DFT results

compound  method  remark  result
Pd2Ga in contact with diamond (100)  r²SCAN with HSE06 band edges  this method failed its lab check  electron Schottky barrier 4.36 eV; hole Schottky barrier 0.94 eV
Zn0.5625Mg0.4375S0.5Te0.5/MgSe on InP(110)  HSE06 with spin–orbit coupling  -  ΔE_c (MgSe relative to Zn0.5625Mg0.4375S0.5Te0.5) 0.041 eV; ΔE_v (Zn0.5625Mg0.4375S0.5Te0.5 relative to MgSe) 1.112 eV; theoretical band gap of Zn0.5625Mg0.4375S0.5Te0.5 2.380 eV; theoretical band gap of MgSe 3.533 eV